According to vdW-DF3-opt2, In2Ga4PBi5 (P3m1) has a volume of 32.2 Å³ per atom.
At the SevenNet-l3i5 (machine-learned potential) level, Ir$_2$CoNi (C2/m, No. 12) (remark: without LO-TO splitting) shows a highest phonon wavenumber at q = 0 (without LO–TO splitting) of 279 cm^-1.
At the r2SCAN meta-GGA level, Rb2TeS2 (Cmc21) (+1% biaxial strain in the (001) plane) shows a lowest q = 0 optical phonon frequency ν$_{opt}$ (minus sign if imaginary) of 42.26 cm^-1, a mean high-frequency relative permittivity of 4.612 and a n$_∞$ (orientational average) of 2.148.
At the SCAN level, SrCu$_2$Ge (R$\bar{3}$m, No. 166) (lattice fixed to that of SrCu$_2$Sn) shows a near-Fermi-level density of states (DOS, window half-width ≈ 0.2 eV) of 0.257 states/eV per atom and a mean carrier speed at the Fermi energy of 6.901 10⁵ m/s.
According to r2SCAN+rVV10, AgAuS (P21/m) (-2% biaxial strain in the (100) plane) has an E$_{strained}$ − E$_{unstrained}$ of 4.284 meV/atom and a mean biaxial stress (tension positive) of -1.581 GPa.
At the SevenNet-0 (machine-learned potential) level, V$_4$Co$_4$SiGe$_3$ (P$\bar{4}$3m, No. 215) (at p = 16 GPa) shows a lowest q = 0 optical phonon frequency ν$_{opt}$ (minus sign if imaginary) of 123.0 cm^-1.
At the B1WC level, Cd$_2$SSe (Pmc2$_1$, No. 26) shows a calculated VBM–CBM gap of 1.76 eV.
At the PET-OMAD-S (machine-learned potential) level, Ga$_3$PSb$_2$ (P3m1, No. 156) (remark: metallic, and in good metals electrons carry most of the heat; the lattice part leaves out scattering by electrons, so may be too high) shows a directionally averaged lattice thermal conductivity κ$_L$ at room temperature of 13.56 W/(m K), a lattice contribution to the thermal conductivity normal to the c axis at room temperature of 14.23 W/(m K), a κ$_L$ along the c axis at room temperature of 12.23 W/(m K) and a Tr(κ$_L$)/3 at room temperature with zero isotopic mass variance of 13.77 W/(m K).
When unstrained HfSiO4 (amorphous) is measured, the band gap is 6.0 eV. According to HSE06 hybrid DFT, scheelite-type HfSiO4 (I41/a) (+1.2% biaxial strain in the (110) plane) has a calculated VBM–CBM gap of 6.63 eV.
At the r2SCAN meta-GGA level, NiCu$_2$Al (F$\bar{4}$3m, No. 216) shows a volumetric mass density of 7.578 g/cc, a mean nearest-neighbor separation of 2.474 Å, a lattice parameter along the a axis of 5.713 Å and an average distance from the Ni site to its 8 nearest neighbors of 2.474 Å.
According to rVV10, MgCuZn2O4 (Pmm2) has a total magnetic moment per atom of 0.12 Bohr magnetons per atom.
At the PET-OMat-S (machine-learned potential) level, V$_4$NbB$_4$ (I4/m, No. 87) shows a bulk modulus B of 192 GPa.
At the MS-PBEl level, Zr$_2$InAl (Cmmm, No. 65) shows a near-Fermi-level density of states (DOS, window half-width ≈ 0.2 eV) of 0.667 states/eV per atom and a mean carrier speed at the Fermi energy of 4.371 10⁵ m/s.
According to PET-OMat-S (machine-learned potential), Ag$_3$VTe$_4$ (P$\bar{4}$3m, No. 215) ((110) biaxial strain, ε = +2%) has an E$_{strained}$ − E$_{unstrained}$ of 2.961 meV/atom and a mean biaxial stress (tension positive) of 0.574 GPa.
At the r2SCAN meta-GGA level, ScIn$_6$GaN$_8$ (P3m1, No. 156) shows a lattice parameter along the a axis of 3.499 Å, a lattice parameter c of 22.52 Å, a volumetric mass density of 6.370 g/cc and a mean nearest-neighbor separation of 2.106 Å.
In the lab, unstrained SiC (3C, F-43m) shows an electronic permittivity of 6.52 (300 K). In the lab, unstrained SiC (phase not stated) shows a refractive index of 2.67 (infrared). In the lab, unstrained SiC (α (4H or 6H)) shows a size of the birefringence of 0.043 (single crystal, at 589 nm). According to DFT (PBEsol), 33R-carborundum ((0001) biaxial strain, ε$_∥$ = +3%, ε$_⊥$ = 0) has a lowest q = 0 optical phonon frequency ν$_{opt}$ (minus sign if imaginary) of 81.70 cm^-1, a mean high-frequency relative permittivity of 7.362, a n$_∞$ (orientational average) of 2.713 and a refractive index difference n$_e$ − n$_o$ of 0.002.
At the HLE17 level, Ba$_2$YK$_5$S$_6$ (C2/m, No. 12) shows a calculated VBM–CBM gap of 2.26 eV.
According to HSE06 hybrid DFT, Ga$_4$NP$_2$Sb (P3m1, No. 156) (under uniaxial strain of +2% in the [1$\bar{1}$00] direction, other dimensions fixed) has a calculated VBM–CBM gap of 0.00 eV.
At the r2SCAN meta-GGA level, Ni$_2$PdSn (I4/mmm, No. 139) (lattice fixed to that of Ni$_2$AuSn) shows a mean nearest-neighbor separation of 2.676 Å and an average distance from the Pd site to its 13 nearest neighbors of 2.791 Å.
According to optB88-vdW, FeGa2Se4 (P-42m) (remark: not the ground state) has a total magnetic moment per atom of 0.57 Bohr magnetons per atom.
According to DFT (PBEsol), CuAl$_4$Si (R$\bar{3}$m, No. 166) has a ρ$_{0λ}$ along c of 18.45 10⁻¹⁶ Ω m².
At the DFT (PBEsol) level, CoNi$_3$Cu$_2$Sn$_2$ (Fmmm, No. 69) (at p = 1.5 GPa) shows a volume of 12.6 Å³ per atom.
At the PET-OMAD-S (machine-learned potential) level, Hf$_3$InN$_4$ (Pm$\bar{3}$m, No. 221) shows a formation enthalpy of -1.29 eV per atom.
At the PET-OMAD-S (machine-learned potential) level, Rb$_2$Sb$_2$SSe$_3$ (P1, No. 1) shows a volume of 34.7 Å³ per atom.
According to r2SCAN meta-GGA, SrTiSi2O7 (Cmcm) (+0.75% uniaxial strain along [001]) has an E$_{strained}$ − E$_{unstrained}$ of 0.573 meV/atom and a stress along the uniaxial loading direction (positive for tension) of 1.960 GPa.
According to HISS, YGaH$_6$ (R$\bar{3}$m, No. 166) ((0001) biaxial strain, ε$_∥$ = +2%, ε$_⊥$ = 0) has a calculated VBM–CBM gap of 0.00 eV.
At the DFT (PBEsol) level, HfTaCN (Pmma, No. 51) shows a near-Fermi-level density of states (DOS, window half-width ≈ 0.2 eV) of 0.275 states/eV per atom.
According to r2SCAN meta-GGA, Sr6Bi3IBr2 (C2/m) (+1.5% biaxial strain in the (001) plane) has a volume of 39.8 Å³ per atom.
At the r2SCAN+rVV10 level, Pd$_5$In (P$\bar{6}$2m, No. 189) shows a calculated VBM–CBM gap of 0.00 eV.
At the DFT (PBEsol) level, YZrZn$_4$ (F$\bar{4}$3m, No. 216) shows a bulk modulus B of 95 GPa.
At the HSE06 hybrid DFT level, SrPtAl$_3$ (I4mm, No. 107) shows a volume of 20.8 Å³ per atom.
According to DFT (PBEsol), K2PbSb2 (Ibam) (remark: without LO-TO splitting) has a highest phonon wavenumber at q = 0 (without LO–TO splitting) of 152 cm^-1.